DFT results

AlGa3As4 [No. 9] by LDA -> formation energy -0.34 eV per atom
Cd2SeSO8 [Amm2], -0.8% biaxial strain in the (001) plane by GGA-PBE -> volume 14.4 Å³ per atom
Ge2ZrSiO6 [Amm2] by SCAN -> electron effective mass 0.48 electron masses
InGaAl2N4 [No. 156] by PET-MAD-S 1.6 (machine-learned potential) -> volume 11.9 Å³ per atom